formula; functional; shortest Ta-N distance (adsorbate Ta, surface N) [Å]; d_min(Ta_ads-Ta_surf) [Å]; shortest N-Ta distance (adsorbate N, surface Ta) [Å]; longest C-C bond length in the adsorbate [Å]; max. Ta-N bond length (adsorbate) [Å]; C-N bond length of the adsorbed species [Å]
Ta((CH3)3CN)(NH2) adsorbed on N-terminated ε-TaN(10-11); rev-vdW-DF2; 2.21; 2.77; 2.02; 1.54; 2.17; 1.47